Computed values

Calculations on Be on B's site in Na2Ca3B5O8(SO4)2(OH)2Cl (C2/c) (site 4e at 0 0.81 0.25) with r2SCAN with HSE06 band edges (remark: further charges may be stable) yield an acceptor ionization energy (-/0) of 2.57 eV and a (-/0) thermodynamic transition level below the conduction band edge of 4.94 eV.
Calculations on the H interstitial (H(i)) in Ga2SbSe4 (P4/nnc) with r2SCAN+rVV10 with HSE06 band edges yield a no-phonon line energy for electron trapping by the defect in charge state +1 of 1.41 eV and a reorganisation energy λ for electron capture by a centre of charge +1 of 1.21 eV.
With r2SCAN meta-GGA, we obtain for Ba5Ti2N6(100) (P-1) (terminated by Ba over Ba) a surface energy per unit area of 0.59 J/m^2.
With r2SCAN with HSE06 band edges, we obtain for BaZn2(AsO4)2 (P2_1/c) (remark: only lower bounds) a p-type pinning energy E_pin(p) − E_VBM of 1.49 eV and an EC − EF at the n-type dopability limit of 0.58 eV.
Calculations on a neutral Mn vacancy (V(Mn)) in double perovskite barium manganese tungstate (Fm-3m) (manganese-rich environment) with r2SCAN+U yield a change in net magnetisation of 3 μ_B.
Calculations on CuCr2O6 (P-1) with r2SCAN meta-GGA yield an average volume per atom of 12.2 A^3/atom.
With r2SCAN with HSE06 band edges, we obtain for an O-on-As substitution (O(As)) in MgSiAsP (Cc) (at the chemical potential limit most favorable to the defect) a defect formation energy with EF halfway between the VBM and CBM of 2.34 eV.
With HSE06 hybrid DFT, we obtain for a N-on-O substitution (N(O)) in YSc3O6 (Ia-3) a (2+/3+) thermodynamic transition level above the valence band edge of 0.62 eV, a (2+/3+) thermodynamic transition level below the conduction band edge of 4.81 eV, a (+/2+) thermodynamic transition level above the valence band edge of 1.82 eV, a (+/2+) thermodynamic transition level below the conduction band edge of 3.61 eV, a (0/+) thermodynamic transition level above the valence band edge of 1.91 eV and a donor ionization energy (0/+) of 3.52 eV.
Calculations on the (110) surface of Co2MnGe (Fm-3m) (ending in Co2MnGe over Co2MnGe) with r2SCAN meta-GGA yield a work function Φ of 4.63 eV.
With r2SCAN with HSE06 band edges, we obtain for a N self-interstitial (N(i)) in BeCN2 (I-42d) (Δμ from equilibrium with the host's decomposition products) a ΔEf(q = +1) with the Fermi energy at the VBM of 3.04 eV, a ΔEf(q = 0) with the Fermi energy at the VBM of 4.65 eV, a ΔEf(q = -1) with the Fermi energy at the VBM of 6.64 eV, a ΔEf(q = -2) with the Fermi energy at the VBM of 10.86 eV and a ΔEf(q = -3) with the Fermi energy at the VBM of 16.36 eV.
With r2SCAN with HSE06 band edges, we obtain for a C-on-O substitution (C(O)) in La4SiO8 (Pnma) (4c site (0.34, 0.25, 0.76)) (remark: further charges may be stable) a no-phonon line energy for electron trapping by the defect in charge state +3 of 2.95 eV, a reorganisation energy λ for electron capture by a centre of charge +3 of 1.19 eV, an avg. phonon energy (e⁻ capture at q = +3) of 79 meV, a S (Huang–Rhys, lower bound) for e⁻ capture at q = +3 of 15.1, a classical barrier height Eb for radiationless electron capture at defect charge +3 of 0.65 eV and an emission maximum assuming radiative electron capture by a center of charge +3 of 1.76 eV.
Calculations on a neutral In vacancy (V(In)) in ordered InAs0.5P0.5 (P-4m2) (indium-rich environment) with r2SCAN+rVV10 yield a defect formation energy without geometry optimisation of 4.72 eV.
Calculations on silver cobalt oxide (P6_3/mmc) with r2SCAN meta-GGA yield a formation enthalpy of -1.00 eV atom⁻¹.
Calculations on Pb on Bi's site in BiGaIr2S6 (P21/m) (in the growth that favours it most) with r2SCAN with HSE06 band edges yield a ΔEf(q = 0) with the Fermi energy at the VBM of 1.04 eV and a ΔEf(q = -1) with the Fermi energy at the VBM of 1.08 eV.
With r2SCAN meta-GGA, we obtain for the (110) surface of MnFe3Al2 (Cmmm) (ending in Fe over Mn and, on the other side, ending in Al over Fe and Al) an avg. surface energy γs of 2.23 J/m^2 and a mean surface stress (fxx + fyy)/2 (tension positive) of 1.7 N/m.
Calculations on a random mixed crystal of Co2Mn0.25V0.75Al (Fm-3m) with r2SCAN meta-GGA yield an enthalpy of mixing of -17.3 meV per atom, an interaction parameter Ω of -0.369 eV per shared site, a net spin magnetization of 0.62 μB per atom, a crystallographic density Dx of 7.02 g/cm^3 and an excess volume over the linear Vegard interpolation between end members of 0.3 %.